First-principles data

* gas-phase reaction TiCp2Cl2 → TiCpCl2 + Cp: a collision-limit estimate on PBE0-D3(BJ) (remark: not checked against measurements) log10 k_∞ (s⁻¹), upper bound, 200 °C -2.9, log10 k_∞ (s⁻¹), upper bound, 300 °C 1.3, log10 k_∞ (s⁻¹), upper bound, 400 °C 4.3
* clean Ru(0001), reaction Ru(EtCp)(dmpd) → C14H19Ru* + H* (by C-H scission; Ru(EtCp)(dmpd) = (2,4-dimethylpentadienyl)(ethylcyclopentadienyl)ruthenium) at a full inhibitor layer of bis(dimethylamino)dimethylsilane (bound by SiMe2(NMe2)2 → SiC6H17N2* + ½ H2; 1.9 per nm²), less one molecule per cell,, 1.57 nm² cell: optB88-vdW//r2SCAN+rVV10 (remark: not checked against measurements) ΔE_r for forming the adsorbed products from the non-interacting reactants -1.43 eV